First-principles data

crystal, symmetry, case, method, result
C15H9Cl2NO3, "P-1, triclinic", -, r2SCAN+rVV10, "electrons per atom (filled shells, C 2p) 2.7; band centre from the valence band top (filled shells, C 2p) -4.88 eV; electrons per atom (filled shells, H 1s) 0.7; band centre from the valence band top (filled shells, H 1s) -5.82 eV; electrons per atom (filled shells, O 2p) 4.4; band centre from the valence band top (filled shells, O 2p) -3.40 eV"
Zn2FeV3O8, R-3m, -, DFT-HSE06, calculated band gap 2.18 eV
Ta4SiSe8, "F-43m, cubic", -, DFT-r2SCAN, states at the Fermi level per eV per atom of its element (Ta 5d) 1.43; states at the Fermi level per eV per atom of its element (Si 3p) 0.47; states at the Fermi level per eV per atom of its element (Se 4p) 0.15
Co2Zr3Si7, "P2/m, monoclinic", -, DFT-r2SCAN, states at the Fermi level 0.34 per eV per atom
CoMoB3, "Cmcm, orthorhombic", -, DFT-r2SCAN, interband ε2 (0.5 eV) 58; interband ε2 (0.75 eV) 44; interband ε2 (1 eV) 47; interband ε2 (1.25 eV) 49; interband ε2 (1.5 eV) 40; interband ε2 (2 eV) 27
CaPdAl3, Pnma, -, DFT-r2SCAN, unscreened plasma energy of free electrons 3.78 eV; least unscreened plasma energy over polarisations 2.70 eV; lowest plasmon 14.10 eV; plasmonic quality −ε1/ε2 at 633 nm 0.18; sunlight absorbed by an opaque piece 38 %; daylight through a 10 nm film 25 %
C13H20Br2N4Ni, P-1, -, r2SCAN+rVV10, magnetic moment 0.05 μB per atom
Ti3ZrSb2As2, "P3m1, trigonal", -, DFT-r2SCAN, mean Bader basin volume (Zr) 15.1 Å³; mean Bader basin volume (Ti) 11.1 Å³; mean Bader basin volume (Sb) 30.5 Å³; mean Bader basin volume (As) 25.1 Å³
Am2Se2S, Cmcm, -, r2SCAN+rVV10, states at the Fermi level per eV per atom of its element (Am 6d) 0.14; states at the Fermi level per eV per atom of its element (Am 5f) 1.48; states at the Fermi level per eV per atom of its element (Se 4p) 0.38; states at the Fermi level per eV per atom of its element (S 3p) 0.23
Sr3Rh2Sn4, C2/m, -, DFT-r2SCAN, mean interband ε2 from 800 to 2500 nm 24
Sn2Y4Sb, "I-42d, tetragonal", 121Sb Mössbauer spectrum, DFT-r2SCAN, isomer shift against InSb (Sb) 1.47 mm/s; quadrupole coupling (Sb) -4.18 mm/s; field gradient Vzz (Sb) 9.53 ×10²¹ V/m²; field gradient's asymmetry (Sb) 0.00
TiInRb2Cl6, "P21/c, monoclinic", -, r2SCAN+U+rVV10, "band centre from the valence band top (filled shells, Ti 3d) -2.44 eV; electrons per atom (filled shells, Cl 3p) 5.6; band centre from the valence band top (filled shells, Cl 3p) -2.99 eV"
NiMn5S8, F-43m, -, DFT-r2SCAN, site moments (Ni) -1.11 μB
Zr2Cr4Ge3C3, C2/c, -, DFT-r2SCAN, "electrons per atom (filled shells, Zr 4d) 3.0; electrons per atom (filled shells, Cr 3d) 5.0; band centre from the Fermi level (filled shells, Cr 3d) -2.77 eV; electrons per atom (filled shells, Ge 4s) 1.4; band centre from the Fermi level (filled shells, Ge 4s) -9.29 eV; electrons per atom (filled shells, Ge 4p) 2.9"
Nb3Ba2KO10, "P4/mmm, tetragonal", -, DFT-r2SCAN, electron effective mass 0.45 electron masses
Cu2WTi3, "P4/mmm, tetragonal", -, DFT-r2SCAN, magnetic moment 0.00 μB per atom
CaMgGe2O6, C2/c, -, DFT-r2SCAN, shear modulus 52.8 GPa; Young's modulus 135 GPa; Poisson ratio 0.27; density 4.15 g/cm³; hydrostatic bulk modulus 90.0 GPa; universal anisotropy index 0.76
Mo12P7, "P-6, hexagonal", -, DFT-r2SCAN, nearest neighbours (Mo–P) 2.40 Å
AlBaLiAs2, "C2/m, monoclinic", -, DFT-r2SCAN, calculated least direct gap 1.10 eV
CrCu3S4, "I-42m, tetragonal", -, DFT-r2SCAN, unscreened plasma energy of free electrons 2.07 eV; least unscreened plasma energy over polarisations 1.56 eV; lowest plasmon 19.51 eV; sunlight absorbed by an opaque piece 58 %; daylight through a 10 nm film 40 %; width of hyperbolic range 0.00 eV
RuCoY, "Imma, orthorhombic", -, DFT-r2SCAN, magnetic moment 0.00 μB per atom
La5Pt4AuAl15, I4mm, -, DFT-r2SCAN, plasma frequency 3.82 eV; rms Fermi velocity 5.08 ×10⁵ m/s; resistivity times mean free path 18.0 ×10⁻¹⁶ Ω m²; lowest plasma frequency 2.81 eV; highest plasma frequency 4.24 eV; resistivity times mean free path along best axis 15.1 ×10⁻¹⁶ Ω m²
PdCo8, "I4/mmm, tetragonal", -, DFT-r2SCAN, magnetisation 1.75 T; spin polarisation at Fermi level -58 %
In2ScCa, "P4/mmm, tetragonal", -, DFT-r2SCAN, reflectance (450 nm) 57 %; reflectance (550 nm) 60 %; reflectance (633 nm) 56 %; reflectance (650 nm) 56 %
Ru2YGe2, "I4/mmm, tetragonal", -, DFT-r2SCAN, reflectance (450 nm) 41 %; reflectance (550 nm) 44 %; reflectance (633 nm) 47 %; reflectance (650 nm) 47 %
Al9Rh2, "P21/c, monoclinic", -, DFT-r2SCAN, mean Bader basin volume (Rh) 37.0 Å³; mean Bader basin volume (Al) 11.3 Å³
Ga6RuGd2, "Fm-3m, cubic", -, DFT-r2SCAN, mean Bader basin volume (Gd) 18.0 Å³; mean Bader basin volume (Ru) 20.4 Å³; mean Bader basin volume (Ga) 18.5 Å³
CsZnBr3, C2/m, -, r2SCAN+rVV10, quadrupole coupling size (Zn) 10.4 MHz; highest NQR line (Zn) 2.82 MHz
Al12ZnMg16, "Cm, monoclinic", -, DFT-r2SCAN, calculated band gap 0.00 eV
Rb3Sc2PuS6, C2/m, -, r2SCAN+rVV10, effective density of valence states at 300 K 1.1e+21 per cm³; distance to the next valence band of its spin 0.00 eV; distance to the valence top of the other spin 1.38 eV
Al4Ga5Ag2, "C2/m, monoclinic", -, DFT-r2SCAN, width of hyperbolic range 0.00 eV; mean interband ε2 from 800 to 2500 nm 103
Ga4Pt2Sc3, "C2/m, monoclinic", -, DFT-r2SCAN, volume 17.2 Å³ per atom